Mo$_{3}$TaN$_{4}$ [P$\bar{3}$m1, no. 164] | DFT-PBEsol | bulk modulus: 374 GPa
In5Ga3Al2As10 [Pm] | PET-OMat-S (machine-learned potential) | bulk modulus: 55 GPa
Al$_{3}$Ga$_{3}$AsP$_{2}$Sb$_{3}$ [P31m, no. 157] | PBE+D3(BJ) | bulk modulus: 64 GPa
CdMgO$_{2}$ [P4/mmm, no. 123] | DFT-PBE | bulk modulus: 137 GPa
ZnCd$_{3}$TeSe$_{3}$ [R3m, no. 160] | SevenNet-0 (machine-learned potential) | bulk modulus: 44 GPa
Pb$_{4}$Te$_{3}$S [Pm$\bar{3}$m, no. 221] | rev-vdW-DF2 | bulk modulus: 42 GPa
NiPdCo [P3m1, no. 156] | DFT-PBEsol | bulk modulus: 217 GPa
ZrHfK$_{4}$F$_{12}$ [C2, no. 5] | SevenNet-l3i5 (machine-learned potential) | bulk modulus: 40 GPa
Cd$_{6}$Mg$_{2}$Se$_{4}$Te$_{3}$S [Cm, no. 8] | MACE-MPA-0+D3(BJ) (machine-learned potential) | bulk modulus: 43 GPa
AlGa$_{4}$P$_{5}$ [Imm2, no. 44] | DFT-PBE | bulk modulus: 78 GPa
monoclinic In3AlGaP5 [Cm] | GFN1-xTB (tight binding) | bulk modulus: 70 GPa
ZrHf$_{4}$C$_{5}$ [R$\bar{3}$m, no. 166] | PET-OMat-S (machine-learned potential) | bulk modulus: 231 GPa